beta-Ga2O3 (C2/m), Ti at the Ga position complexed with Zn at the Ga position (Ti_Ga–Zn_Ga), charge 0, on the Ga site with 6 O at 1.94 to 2.07 Å, atom: Zn with 6 O at 1.98 to 2.26 Å, part of the defect; r2SCAN; ground-state q_Bader(Zn) 1.39 e
GaP, Zn at the Ga position complexed with the P vacancy (Zn_Ga–V_P), charge +2, atom: Zn with 3 P at 2.29 Å, part of the defect; r2SCAN; ground-state q_Bader(Zn) 0.60 e
zinc in place of an tungsten atom in amorphous Ta40W35Si25, mean over sites; r2SCAN (remark: a learned potential made the glass); net Bader charge of Zn -0.21 e; volume enclosed by the zero-flux surfaces around Zn 13.3 Å3; magnetic moment of the zinc atom, m(Zn) 0 Bohr magnetons; minimum interatomic distance to Zn 2.44 Å
hydroxylated wurtzite ZnO(0001) (5.6 bridging OH/nm²), surface Zn atom (bonded to 4 O; 1.3 Å below the adsorbate-free surface's top heavy atom; one of 3 alike) beside intact adsorbed SiHCl3, coverage 0.92 per nm²; r2SCAN on r2SCAN+rVV10 geometries (remark: the slab has an unscreened polarization field; at best metastable, as a reacted form is lower; a bond of the surface opens); ground-state partial charge on Zn from Bader analysis 1.29 e; QTAIM charge of Zn in the presence of the core hole, including the hole's charge 1.85 e; range of initial-state Zn 2p3/2 core-level shifts among like atoms (max − min) 0.13 eV
tetragonal Ta (P4_2/mnm), Zn_i migration; r2SCAN; Bader charge on Zn in the most stable configuration -0.97 e; magnetic moment of Zn in the lowest-energy state 0 Bohr magnetons; defect-induced volume change upon relaxation, lowest-energy state 17.0 Å3; shortest Zn-Ta distance in the lowest-energy state 2.35 Å
one Zn atom on substrate-free monolayer 1H-MoTe2 with an isolated O_Te point defect in the top Te sublayer, where it lands from below; r2SCAN+rVV10; net Bader charge of Zn 0.04 e; μ_Zn (Hirshfeld) 0.00 Bohr magnetons; N↑ − N↓ 0.0 Bohr magnetons; minimum Zn–Te distance 3.43 Å
hexagonal Pd2Si (P-62m), Zn_i migration; r2SCAN; Q_B(Zn, TS) from Bader charge analysis 0.32 e; m_Zn at the TS 0 Bohr magnetons; relaxation volume ΔV_rel at the transition state 25.5 Å3; minimum Zn-Pd distance at the transition state 2.28 Å; minimum Zn-Si distance at the transition state 2.31 Å